## monoclinic ordered In0.125Al0.875N (No. 8), In-site Re, an ordered alloy
DD-RSH-CAM results
remark: spin-orbit coupling matters here, and is left out; less sure for a partly filled d or f shell
(3+/4+) defect level above the top of the valence band: 0.50 eV
(3+/4+) defect level below the bottom of the conduction band: 4.71 eV
(2+/3+) defect level above the top of the valence band: 0.92 eV
(2+/3+) defect level below the bottom of the conduction band: 4.29 eV
(+/2+) defect level above the top of the valence band: 2.87 eV
(+/2+) defect level below the bottom of the conduction band: 2.35 eV

## anatase TiO2 (I41/amd), vanadium (V, which isn't a vacancy) on Ti's site, net spin 1 μB at charge 0 and 2 μB at charge -1
HISS results
remark: this method missed its lab check
(-/0) defect level above the top of the valence band: 3.15 eV
(-/0) defect level below the bottom of the conduction band: 1.32 eV

## monoclinic HfO2 (P21/c), Si on Hf's site next to W on Hf's site, net spin 1 μB at charge +1 and 2 μB at charge 0, in a metastable form at charge +1
HISS results
remark: this method missed its lab check
(0/+) defect level above the top of the valence band: 3.77 eV
(0/+) defect level below the bottom of the conduction band: 2.81 eV

## rutile SnO2, Sn-site Os, in its lowest form at each charge
DFT-r2SCAN results
remark: not checked against measurements
(0/+) defect level above the top of the valence band: 1.45 eV
pressure coefficient of the energy separation from the VBM up to the (+1/0) level: 7 meV/GPa
pressure dependence of the (+1/0) level depth below E_C, d(E_C − E_T)/dP: 46 meV/GPa